compound & case & method & remark & gallium-71 quadrupolar coupling C_Q [MHz] \\
\hline
amorphous InGaZnO$_{4}$ quenched at 3 K/ps & Ga atom (bonded to 4 O; 3.89 Å from the defect) at interstitial H (charge -1; as H on metal; nearest metals Zn at 1.5 Å, Ga at 2.5 Å, Ga at 2.7 Å, In at 2.9 Å and Ga at 3.0 Å) & HSE06 on r2SCAN geometries & such values missed their lab check; a learned potential made the glass; usually not the lowest form at this charge; includes a lasting rearrangement of the glass & -17.8 \\